1. La2InS4Cl [C2/m]: hybrid DFT (HSE06) theoretical band gap 2.08 eV
2. Sc4MgAg [P4/mmm]: AM05 theoretical band gap 0.00 eV
3. layered LiCoO2: TPSSh theoretical band gap 2.89 eV
4. MgYScNi2 [I-4m2]: HISS theoretical band gap 0.00 eV
5. Mo2GeSi3 [C2]: DFT (r2SCAN) theoretical band gap 0.00 eV
6. Al5AsSb4 [R3m], +2% uniaxial strain along [1-100]: rMGGAC theoretical band gap 1.37 eV
7. HfZrPd3Ag [Imm2]: hybrid DFT (HSE06) theoretical band gap 0.00 eV
8. H4SnP2F2 [C2/m]: TASK theoretical band gap 2.33 eV
9. Ta2Ag [P4/nmm], with the lattice vectors of Ta2Pd: HISS+SOC theoretical band gap 0.00 eV
10. Ra2ZrTiO6 [Fm-3m]: hybrid DFT (HSE06) theoretical band gap 3.84 eV
11. CmPt2 [Fd-3m]: DFT-PBEsol theoretical band gap 0.00 eV
12. Sr2Ag2PAs [P-6m2]: hybrid DFT (HSE06) theoretical band gap 0.57 eV
13. In2SnPb [F222]: hybrid DFT (HSE06) theoretical band gap 0.00 eV
14. BaSrLaNbO6 [Cm]: rev-vdW-DF2 theoretical band gap 3.27 eV
15. Ag3VTe4 [P-43m], +1% biaxial strain parallel to (110): hybrid DFT (HSE06) theoretical band gap 1.33 eV
16. K2SeS [P63mc]: revM06 theoretical band gap 3.82 eV
17. Sc2ZnGeN4 [I-4], +2.4% biaxial strain in the (110) plane: DFT (r2SCAN) theoretical band gap 3.02 eV
18. AgBSe2 [C2/m]: DFT (r2SCAN) theoretical band gap 0.00 eV
19. YRh3Sn2 [P6mm]: SOGGA theoretical band gap 0.00 eV
20. C15 Be2Cu: N12 theoretical band gap 0.00 eV
21. BaIn2Te4 [P4/nbm]: r²SCAN50 theoretical band gap 3.62 eV
22. CuGeBiTe [R3m]: DFT (LDA) theoretical band gap 0.00 eV
23. CdB2O4 [Cccm]: DFT (LDA) theoretical band gap 3.10 eV
24. Y2In3Ga3Sb8 [P3m1]: hybrid DFT (HSE06) theoretical band gap 0.23 eV
25. K2Li2TiS4 [C222]: DFT (r2SCAN) theoretical band gap 2.59 eV
26. Ni3S [Cmcm]: hybrid DFT (HSE06) (remark: doubtful: it relaxed to a cell whose proportions differ from the given one's by over 8%) theoretical band gap 0.00 eV
27. Ga2TeSH2 [P1]: HISS theoretical band gap 2.50 eV
28. Mg2Zn2TeS3 [Cm]: r²SCAN+D4 theoretical band gap 1.77 eV
29. Zr2Ti2SnSb [I4mm]: HSE12s theoretical band gap 0.00 eV
30. Na2LiAg3C6 [R32], under uniaxial strain of +0.75% in the [11-20] direction: DD-RSH-CAM theoretical band gap 4.38 eV
31. Cu3TaS3Se [R3m]: revPBE0 theoretical band gap 3.51 eV
32. Cd4SSe2Te [R3m], -1% biaxial strain parallel to (10-10): hybrid DFT (HSE06) theoretical band gap 0.81 eV